DFT results

Within transition-state theory on r²SCAN+rVV10, the reaction O-H* + HfCp(OMe)3 → O-Hf(C5H5)(OMe)2* + MeOH (HfCp(OMe)3 = (cyclopentadienyl)trimethoxohafnium) at a full inhibitor layer of butanethiol (bound by BuSH + OH* → C4H9S* + H2O; 3.3 per nm²), less one molecule per cell, on amorphous HfO2 with 6.7×10¹⁴ OH/cm² (1.19 nm² supercell, gas pressure 10 Pa) (remark: not checked against measurements; one patch of a glass that a learned potential made; with estimated vibrations) is found to have a log10 of the site-normalized net reaction rate in s⁻¹ at 150 °C, with competing channels neglected of 3.6, a log10 of the site-normalized net reaction rate in s⁻¹ at 250 °C, with competing channels neglected of 3.0 and a log10 of the site-normalized net reaction rate in s⁻¹ at 350 °C, with competing channels neglected of 1.9.